Simulation summary

## InGaZnO4 [P2/m], Hf on In's site next to Li on Zn's site, Ga and Zn ordered in rows, charge 0, on the In site with 6 O at 2.17 to 2.23 Å, atom: O with 1 Li at 1.99 Å, 1 Hf at 2.03 Å and 2 In at 2.13 to 2.15 Å, 2.0 Å from the defect
r²SCAN ΔSCF results
remark: such values missed their lab check
O 1s XPS chemical shift vs. the equivalent site in the defect-free crystal: -0.27 eV
ΔE_B(O 1s) relative to the perfect-crystal O site average: -0.50 eV
initial-state component of the oxygen 1s XPS chemical shift, referenced to the same crystallographic site in the defect-free host: -0.47 eV
final-state term of the O 1s CLS (referenced to the equivalent site in the defect-free bulk): 0.20 eV